Simulation summary

At the OFR2 level, a neutral vacancy on the Mo sublattice (VMo) (next to 6 Nb and 2 Ta) in Mo4Nb3Ta (Pmmm) (32-atom cell) shows a DOS within ~0.4 eV of EF of 0.814 states/eV per atom. At the DFT (PBEsol) level, the (100) surface of ThCuPO (P4/nmm) (7.7 Å film) shows a calculated energy band gap of 0.0 eV. According to DSH, CsVN2 (Fd-3m) has a calculated largest spacing between adjacent energy levels near the Fermi level of 1.304 eV and a calculated energy of the lowest unoccupied state relative to the highest occupied state of 1.304 eV. According to r2SCAN+D3(BJ)-ATM, a neutral vacancy on the As sublattice (VAs) (site 1 of 6) in In2BAs3 (P3m1) (48-atom cell, from the pure elements) has an energy of formation of 2.1 eV. According to r2SCAN meta-GGA, a Se atom occupying a Mg lattice site (SeMg) in antifluorite Mg2C (1 in 32) has a unit-cell parameter a of 5.468 Å and a ΔV/V (per-atom volumes) of 2.480 %. At the r2SCAN+SOC level, a Zr3N2(100) slab (Immm) (9.8 Å film) shows a DOS within ~0.2 eV of EF of 0.610 states/eV per atom. At the r2SCAN meta-GGA level, Ni3PdTiZr2P4 (Pm) shows a calculated density of 6.551 g cm⁻³, an average nearest-neighbour interatomic distance of 2.375 Å, a unit-cell parameter a of 6.202 Å, a cell parameter along the b axis of 3.703 Å, a lattice parameter c of 7.031 Å and a conventional-cell β of 91.45 degrees. According to DFT (PBEsol), Zr5Pt (Cmmm) has a calculated energy band gap of 0.0 eV. According to r2SCAN meta-GGA, LaY2In3 (P4/mmm) has a unit-cell parameter a of 3.805 Å and a lattice parameter c of 11.55 Å. At the EV93 level, the (11-20) surface of BaSrCuGe (R3m) (8.6 Å film) shows a work function φ of 2.3 eV. At the DFT (PBEsol) level, WLa2N4 (Fddd) shows a compression modulus of 121 GPa. At the mBEEF level, neutral interstitial C (C_{i}) in VNb3Ta4C8 (P2/m) (32-atom cell) shows a DOS within ~0.4 eV of EF of 0.346 states/eV per atom. At the DFT (PBEsol) level, the (11-20) surface of BaRh2Zn (R-3m) (8.8 Å film) shows a surface energy γ of 1.2 J/m². According to vdW-DF-cx, Sn substituting for W in WRh3 (P63/mmc) (1 in 6) (remark: doubtful: it includes the strain energy of another functional's geometry) has a substitution energy E_sub of 0.2 eV. At the r2SCAN meta-GGA level, a F atom occupying an O lattice site (FO) in MoCs2OCl5 (I4mm) (1 in 4) shows a unit-cell parameter a of 7.281 Å, a lattice parameter c of 10.30 Å, an average distance from the dopant site to its nearest neighbor of 1.926 Å and a ΔV/V (per-atom volumes) of 0.102 %. At the r2SCANh level, Ge substituting for Zn in Ba2ZnO3 (C2/c) (1 in 4) shows a calculated largest spacing between adjacent energy levels near the Fermi level of 3.162 eV and a calculated energy of the lowest unoccupied state relative to the highest occupied state of 3.162 eV. At the DFT-LDA level, Rb substituting for K (site 2 of 3) in K3WO3F3 (R3) (1 in 12) (remark: doubtful: it includes the strain energy of another functional's geometry) shows a substitution energy E_sub of 0.2 eV. According to HSE12s, MnAl6Si2 (P-62m) has a calculated energy band gap of 0.0 eV. According to r2SCAN meta-GGA, the (001) surface of Pd2Ni (I4/mmm) (21.8 Å film) has a work function φ of 4.9 eV. At the rVV10 level, a neutral Mo-on-W antisite defect (MoW) in MoW2NbS8 (Imm2) (24-atom cell) shows a DOS within ~0.4 eV of EF of 0.310 states/eV per atom. According to HSE06 hybrid DFT, a Zn3HgCdTe5(11-20) slab (R3m) (4.4 Å film) has an average nearest-neighbour interatomic distance of 2.635 Å, a slab thickness d between the centres of the outermost atoms of 2.992 Å and a shortest nearest-neighbor distance of 2.578 Å. According to DFT-LDA, the (101) surface of CaFe2Si2 (I4/mmm) (10.8 Å film) (remark: doubtful: it includes the strain energy of another functional's geometry) has a surface energy γ of 2.0 J/m². At the r2SCAN+D3(BJ)-ATM level, Mo2TiWSe8 (Cm) shows a DOS within ~0.4 eV of EF of 0.327 states/eV per atom. According to HSE06 hybrid DFT, a neutral Y-on-Sc antisite (site 1 of 4) in YSc4AlN6 (Pm) (24-atom cell) has a calculated largest spacing between adjacent energy levels near the Fermi level of 1.217 eV and a calculated energy of the lowest unoccupied state relative to the highest occupied state of 1.217 eV. At the HSE06 hybrid DFT level, a Pb4S2SeTe(10-10) slab (R-3m) (3.7 Å film) shows an average nearest-neighbour interatomic distance of 2.732 Å, a slab thickness d between the centres of the outermost atoms of 3.712 Å and a shortest nearest-neighbor distance of 2.539 Å. At the GW (G0W0 from PBEsol) level, CdMg2S2Se (Cmc21) shows a calculated energy band gap of 3.5 eV. According to optB88-vdW, a neutral vacancy on the I sublattice (VI) (site 1 of 2) in In2YNaI6 (R3) (30-atom cell, from the pure elements) (remark: doubtful: it includes the strain energy of another functional's geometry) has an energy of formation of 3.6 eV. At the DFT (PBEsol) level, a neutral vacancy on the Pt sublattice (VPt) (next to 4 Ga and 8 Pt) in GaPt6Ti (P4/mmm) (32-atom cell, from the pure elements) (remark: doubtful) shows an energy of formation of 1.4 eV. According to PET-MAD-S 1.6 (machine-learned potential), Ag substituting for Zn (next to 3 In and 6 Sc) in ScZnIn (P31m) (1 in 9) has a substitution energy E_sub of 0.1 eV. According to v2-sregTM, a neutral Zn vacancy (next to 1 Co, 2 Mg and 9 Zn) in MgCoZn11 (P-1) (26-atom cell) has a DOS within ~0.4 eV of EF of 0.345 states/eV per atom. At the PBEsol+D3+SOC level, a Sn2In2Ag5(010) slab (P-1) (10.1 Å film) shows a work function φ of 4.1 eV. According to HSE06+D3(BJ), a 2D sheet of PbLa2I2 (P-3m1) (2 layers) has a calculated direct band gap of 0.763 eV and a mh* (harmonic average over directions) of 0.442 m0.